First-principles data

According to GGA-PBEsol, Au4 Bi4 O4 S3 Se1 (Imm2) has an energy of mixing from AuBiOS and AuBiOSe in the Cmme structure of 2.040 meV/atom.